Simulation summary

[r2SCAN+rVV10] cubic-derived (Fm-3m) ZrO2 (110) film with 8 layers of metal ions and vacuum on both sides, adsorbate density 3 H2O/36 Å² on each face (remark: not checked against measurements; the film left that phase as it relaxed, and what it became depends on the search; some molecules are loosely bound and turn easily; sensitive to the arrangement of H): effective coordination number in cation layer 7 (counted from the face with the higher vacuum level) = 6.6, effective coordination number in cation layer 8 (counted from the face with the higher vacuum level) = 6.7
[r2SCAN+rVV10] polar o-phase (Pca21) HfO2 (101) film with 8 layers of metal ions and vacuum on both sides, polar axis along c, 1 O per surface replaced by 2 Cl each, per 36 Å² cell (remark: not checked against measurements; it may have no barrier to the lower form; only metastable): effective coordination number in cation layer 7 (counted from the polarization's positive face) = 6.2, effective coordination number in cation layer 8 (counted from the polarization's positive face) = 5.6